Calculated properties

Within r2SCAN+rVV10, Sc3S2 (R-3m, No. 166) is found to have an ω_p,a of 2.58 eV, a ħω_p,b of 2.58 eV, a c-axis plasma frequency of 2.73 eV and a largest principal plasma frequency of 2.73 eV.
Cr4Mn5O12 (P-1, No. 2) was studied in r2SCAN+U, where its volume per atom equals 11 Å³ per atom.
Within r2SCAN, the (301) surface plane of SnIn8 (I4/mmm, No. 139) is found to have a surface energy γ of 0.3 J m-2.
Within r2SCAN, shandite In2Co3S2 is found to have an enthalpy of formation of -0.3 eV per atom.